Computed values

We ran DFT (PBEsol) on a neutral vacancy on the iridium sublattice (VIr) in Hf-Ir-Al compound Hf₂IrAl₃ (R3̄m) (vs. pure elements, 24 atoms/cell) and found that its defect formation energy is 3.5 eV.

When the (010) facet of barium gold vanadium selenide (BaAu₂VSe₄) (I222) (slab thickness = 7.8 Å) is calculated with r2SCAN meta-GGA, the ionization potential is 5.4 eV.

We ran r2SCAN meta-GGA on the (0001) facet of Nb-Ni compound NbNi₃ (P6₃/mmc) (slab thickness = 6.4 Å) and found that its calculated band gap is 0.0 eV.

We ran DFT (PBEsol) on the Mn-Pt-Ni compound Mn₂PtNi₉ (P3̄m1) and found that its bulk modulus is 209 GPa.

We ran MACE-MPA-0 (machine-learned potential) on a neutral vacancy on the sulfur sublattice (VS) (site 4 of 6) in W₃NbS₆Te₂ (Cm) (vs. pure elements, 24 atoms/cell) (remark: doubtful: it includes the strain energy of another functional's geometry) and found that its defect formation energy is 3.2 eV.

When potassium thorium oxide (K₄ThO₄) (C2/m) is calculated with r2SCAN meta-GGA (remark: doubtful), the hole mass (harmonic mean over directions) is 3.227 m_e.

We ran HISS on Mo₃Ta₂S₅Se₅ (Cm) and found that its calculated band gap is 0.0 eV.

We ran DFT-LDA on neutral tellurium on the zinc site (TeZn) (next to 2 Se and 2 Te) in Zn₄SSeTe₂ (Pmm2) (32-atom host supercell) and found that its net spin moment of the cell is 0.001 μB and its largest spin moment on one atom is 0.000 μB.

We ran DFT (PBEsol) on selenium incorporated on the tungsten sublattice (SeW) in WAs₂ (tungsten diarsenide) (C2/m) (site fraction 1/12) and found that its density of states within about 0.4 eV of the Fermi level is 0.396 states/eV per atom.

When selenium incorporated on the tellurium sublattice (SeTe) in palladium manganese telluride (Pd₂MnTe₄) (I4₁/amd) (site fraction 1/16) is calculated with HSE06 hybrid DFT (remark: doubtful: it includes the strain energy of another functional's geometry), the substitution energy is 0.0 eV.

We ran DFT-LDA on the Ag-Au-Sn compound AgAuSn₈ (P2/c) and found that its calculated band gap is 0.0 eV.

We ran DD-RSH-CAM on chlorine incorporated on the sulfur sublattice (ClS) (site 1 of 2) in InPS₂Se₂ (P1) (site fraction 1/12) and found that its calculated widest gap near the Fermi level is 2.024 eV, its calculated gap between filled and empty levels is 2.024 eV, its net spin moment of the cell is 1 μB and its largest spin moment on one atom is 0.250 μB.

We ran HSE06 hybrid DFT on calcium incorporated on the lanthanum sublattice (CaLa) in La-Ru-Ni compound La₂RuNi₃ (R3̄m) (site fraction 1/8) and found that its substitution energy is 0.7 eV.

When Pd6Cu6InSn2 (C2/m) is calculated with r2SCAN meta-GGA, the density of states within about 0.4 eV of the Fermi level is 0.374 states/eV per atom and the energy of mixing from Pd2Cu2Sn and Pd2Cu2In in the C2/m structure is 1.008 meV/atom.

When a neutral Se vacancy (next to 3 Cd and 1 Mg) in Mg2Cd4S3Se3 (P3m1) (48-atom cell, from the pure elements) is calculated with r2SCAN+rVV10 (remark: doubtful: it includes the strain energy of another functional's geometry), the defect formation energy is 3.2 eV.

We ran HSE06 hybrid DFT on the (110) half-Heusler IrTaGe surface (slab thickness = 12.6 Å) and found that its calculated smallest direct gap is 0.287 eV.